Calculated properties

Q: What does r²SCAN+rVV10 give for a Ta atom (in C16H40N4Ta, which has no bond to the surface; bonded to 4 N) of reacted Ta(NtBu)(NEt2)3 (turned into C16H40N4Ta (with H from the slab, with no bond to the surface)) on β-Si3N4(0001) with 6.0 OH and 6.0 NH per nm² (coverage 0.67 per nm²) (remark: the surface is metastable, as it has a lower form; other products may be lower)?
A: The shortest Ta–N bond length is 1.77 Å, the Ta-N bond length (max) is 2.17 Å and the height along the surface normal, measured from the adsorbate-free slab's topmost heavy atom is 3.8 Å.